First-principles data

At the HSE06 on r2SCAN geometries level, a Zn atom (with a share of the trapped electrons; neighbours O at 2.00, 2.04 and 2.13 Å; nearest metal Ga at 2.60 Å; 1.6 Å from the defect) at an O vacancy (charge 0; the missing O was bonded to 1 Ga and 2 Zn; nearest metals Ga at 1.5 Å, Zn at 1.6 Å, Zn at 2.5 Å, Ga at 3.2 Å and Ga at 3.5 Å) in a-GaZnO (Ga:Zn = 5:1) (remark: such values missed their lab check; a learned potential made the glass) shows a C_Q(⁶⁷Zn) of -13.7 MHz and an electric-field-gradient (EFG) asymmetry η of 0.78.

At the LAK on r2SCAN geometries level, a Zn atom (bonded to 5 O at 2.00 to 2.17 Å) in a-InZnO (In:Zn = 1:5) (undefected host, quenched structure no. 3) (remark: such values missed their lab check; a learned potential made the glass) shows a C_Q(⁶⁷Zn) of 19.2 MHz.

At the LAK on r2SCAN geometries level, a Zn atom (bonded to 4 O at 1.90 to 2.03 Å) in a-GaZnO (Ga:Zn = 1:1) (undefected host, quenched structure no. 5) (remark: such values missed their lab check; a learned potential made the glass) shows a C_Q(⁶⁷Zn) of 26.5 MHz.

According to r2SCAN meta-GGA, a Zn atom (bonded to 4 O; 3.74 Å from the defect) (the lower in coupling of 2 such) at interstitial H (charge -1; as a hydroxyl; nearest metals Zn at 2.5 Å, Zn at 2.6 Å, Ga at 2.7 Å, In at 2.7 Å and In at 2.8 Å) in amorphous In-Ga-Zn oxide (In:Ga:Zn = 5:1:6) (remark: such values missed their lab check; a learned potential made the glass; it may ionize in a larger cell; metals trap two of the electrons, and in HSE06 such forms are almost never as stable as charge +1; includes a lasting rearrangement of the glass; the sign means little, as η is near 1) has a C_Q(⁶⁷Zn) of 24.6 MHz and an electric-field-gradient (EFG) asymmetry η of 0.92.

At the LAK on r2SCAN geometries level, a Zn atom (neighbours O at 1.98, 2.00 and 2.03 Å; H at 1.59 Å; nearest metal Zn at 2.92 Å; 1.59 Å from the defect) at an O vacancy holding one H (charge -1; as H on metal; the missing O was bonded to 1 In and 3 Zn; nearest metals In at 1.7 Å, Zn at 1.9 Å, Zn at 2.0 Å, Zn at 2.2 Å and Zn at 3.1 Å) in a-InZnO (In:Zn = 1:3) (remark: such values missed their lab check; a learned potential made the glass; it may ionize in a larger cell; metals trap two of the electrons, and in HSE06 such forms are almost never as stable as charge +1; the sign means little, as η is near 1) shows a C_Q(⁶⁷Zn) of 16.9 MHz and an electric-field-gradient (EFG) asymmetry η of 0.94.

According to LAK on r2SCAN geometries, a Zn atom (bonded to 4 O; 3.44 Å from the defect) at interstitial H (charge -1; as H on metal; nearest metals Zn at 1.7 Å, Zn at 1.8 Å, Zn at 2.8 Å, Zn at 3.3 Å and Zn at 3.4 Å) in a-GaZnO (Ga:Zn = 1:5) (remark: such values missed their lab check; a learned potential made the glass; usually not the lowest form at this charge) has a C_Q(⁶⁷Zn) of 30.0 MHz.

At the HSE06 on r2SCAN geometries level, a Zn atom (with a share of the trapped electrons; neighbours O at 1.96, 2.02 and 2.03 Å; nearest metal Zn at 2.40 Å; 1.83 Å from the defect) at an O vacancy holding one H (charge -1; as H on metal; the missing O was bonded to 4 Zn; nearest metals Zn at 1.6 Å, Zn at 1.8 Å, Zn at 1.8 Å, Zn at 2.3 Å and Zn at 3.1 Å) in a-In–Ga–Zn–O with cation ratio In:Ga:Zn = 1:3:6 (remark: such values missed their lab check; a learned potential made the glass; metals trap two of the electrons, and in HSE06 such forms are almost never as stable as charge +1) shows a C_Q(⁶⁷Zn) of 22.0 MHz and an electric-field-gradient (EFG) asymmetry η of 0.54.

According to r2SCAN with semicore states, a Zn atom (bonded to 5 O at 1.95 to 2.39 Å) in a-InZnO (In:Zn = 2:1) (undefected host, quenched structure no. 5) (remark: such values missed their lab check; a learned potential made the glass) has a C_Q(⁶⁷Zn) of -36.0 MHz.

According to r2SCAN with semicore states, a Zn atom (bonded to 5 O at 1.98 to 2.29 Å) in a-In–Ga–Zn–O with cation ratio In:Ga:Zn = 3:2:1 (undefected host, quenched structure no. 5) (remark: such values missed their lab check; a learned potential made the glass) has a C_Q(⁶⁷Zn) of -12.5 MHz.

At the HSE06 on r2SCAN geometries level, a Zn atom (bonded to 4 O; 2.24 Å from the defect) at an O vacancy (charge +2; the missing O was bonded to 1 Ga and 3 Zn; nearest metals Zn at 2.2 Å, Ga at 2.2 Å, Zn at 2.2 Å, Zn at 2.6 Å and Ga at 3.2 Å) in amorphous In-Ga-Zn oxide (In:Ga:Zn = 2:1:3) (remark: such values missed their lab check; a learned potential made the glass; includes a lasting rearrangement of the glass) shows a C_Q(⁶⁷Zn) of 48.0 MHz.

At the LAK on r2SCAN geometries level, a Zn atom (bonded to 5 O; to 4 O without the defect; 3.92 Å from the defect) at interstitial H (charge -1; as H on metal; nearest metals Zn at 1.6 Å, In at 1.8 Å, Zn at 2.4 Å, Zn at 2.9 Å and Zn at 3.1 Å) in a-InZnO (In:Zn = 1:2) (remark: such values missed their lab check; a learned potential made the glass; usually not the lowest form at this charge; the sign means little, as η is near 1) shows a C_Q(⁶⁷Zn) of -24.2 MHz.

According to r2SCAN meta-GGA, a Zn atom (with a share of the trapped electrons; neighbours O at 1.92, 2.03 and 2.25 Å; nearest metal Ga at 2.37 Å; 2.36 Å from the defect) at interstitial H (charge -1; as a hydroxyl; nearest metals Zn at 2.3 Å, Zn at 2.4 Å, Zn at 2.4 Å, Zn at 2.7 Å and Ga at 2.9 Å) in a-GaZnO (Ga:Zn = 1:2) (remark: such values missed their lab check; a learned potential made the glass; it may ionize in a larger cell; metals trap two of the electrons, and in HSE06 such forms are almost never as stable as charge +1; includes a lasting rearrangement of the glass) has a C_Q(⁶⁷Zn) of -26.1 MHz and an electric-field-gradient (EFG) asymmetry η of 0.74.

At the LAK on r2SCAN geometries level, a Zn atom (bonded to 4 O; 3.86 Å from the defect) at an O vacancy with one H 2.2 Å away (charge -1; as H on metal; the missing O was bonded to 3 In and 1 Ga; the metals nearest to the vacant site are Ga at 1.6 Å, In at 2.2 Å, In at 2.5 Å, In at 2.5 Å and Ga at 3.4 Å) in amorphous In-Ga-Zn oxide (In:Ga:Zn = 2:1:2) (remark: such values missed their lab check; a learned potential made the glass; it may ionize in a larger cell; metals trap two of the electrons, and in HSE06 such forms are almost never as stable as charge +1) shows a C_Q(⁶⁷Zn) of 22.0 MHz.

At the HSE06 on r2SCAN geometries level, a Zn atom (neighbours O at 1.92, 1.94 and 2.03 Å; H at 1.77 Å; nearest metal Zn at 2.73 Å; 1.77 Å from the defect) at an O vacancy holding one H (charge +1; as H on metal; the missing O was bonded to 1 In and 3 Zn; nearest metals Zn at 2.0 Å, In at 2.2 Å, Zn at 2.3 Å, In at 3.0 Å and Zn at 3.1 Å) in a-InZnO (In:Zn = 1:1) (remark: such values missed their lab check; a learned potential made the glass; includes a lasting rearrangement of the glass) shows a C_Q(⁶⁷Zn) of -13.8 MHz and an electric-field-gradient (EFG) asymmetry η of 0.48.

According to LAK on r2SCAN geometries, a Zn atom (bonded to 3 O at 1.90 to 1.94 Å) in a-GaZnO (Ga:Zn = 2:1) (undefected host, quenched structure no. 3) (remark: such values missed their lab check; a learned potential made the glass) has a C_Q(⁶⁷Zn) of 49.9 MHz.

According to LAK on r2SCAN geometries, a Zn atom (bonded to 4 O; to 5 O without the defect; 2.72 Å from the defect) at an O vacancy (charge 0; the missing O was bonded to 2 Ga and 1 Zn; nearest metals Ga at 1.5 Å, Ga at 1.6 Å, Zn at 2.7 Å, Ga at 3.0 Å and Ga at 3.5 Å) in a-In–Ga–Zn–O with cation ratio In:Ga:Zn = 1:4:1 (remark: such values missed their lab check; a learned potential made the glass) has a C_Q(⁶⁷Zn) of 27.1 MHz.